Calculated properties

CCHO* dissociation to CCO* + H* at the (10-15) surface of ruthenium by rev-vdW-DF2 (remark: not checked against measurements) => ΔE of reaction with adsorbates at infinite separation 0.09 eV